We ran PBE+D4 on a sheet of orthorhombic Sb₂Se₃ (No. 62) (2L) and found that its E_vac − E_CBM is 4.20 eV. Experimentally, Sb2Se3 (Pnma) has an electron affinity of 4.15 eV.
We ran LDA on a sheet of trigonal InGaSSe (No. 156) (2L) and found that its E_vac − E_CBM is 4.99 eV.
When the (010) surface of monoclinic HfO2 (P21/c) (10.4 Å film) is calculated with LDA, the E_vac − E_CBM is 1.53 eV. When HfO2 (phase not stated) is measured, the electron affinity is 2.5 eV.
We ran PBE+D3(BJ) on the (100) surface of monoclinic BaLa₂Cl₈ (No. 12) (slab thickness = 8.4 Å) and found that its E_vac − E_CBM is 3.25 eV.
We ran rev-vdW-DF2 on a sheet of monoclinic BiSb₅Se₂Te₇ (No. 8) (1 layer thick) (remark: doubtful) and found that its E_vac − E_CBM is 4.72 eV.
When the (11-20) surface of CaBe2As2 (P-3m1) (5.7 Å film) is calculated with HSE06, the E_vac − E_CBM is 3.21 eV.
We ran rSCAN on a (110) film of AlAs (~12 Å thick, outermost As replaced by N) and found that its E_vac − E_CBM is 4.56 eV.
We ran PBE0@PBE on a (11-20) film of CsKBr2 (about 7 Å thick, with Na for the outermost Cs) and found that its E_vac − E_CBM is 1.58 eV.
When the (001) surface of monoclinic Ta₂O₅ (No. 12) (slab thickness = 13.8 Å) is calculated with PBE, the E_vac − E_CBM is 4.18 eV. Experimentally, Ta2O5 (phase not stated) has an electron affinity of 3.3 eV.
We ran r²SCAN+SOC on a (001) film of MgTe (about 12 Å thick) and found that its E_vac − E_CBM is 4.04 eV.
We ran r²SCAN on the (112̄0) surface of B4 MgSe (slab thickness = 6.3 Å) and found that its E_vac − E_CBM is 2.90 eV.
We ran HSE06@PBE on a sheet of rhombohedral GaS (No. 166) (1 layer thick) and found that its E_vac − E_CBM is 3.46 eV.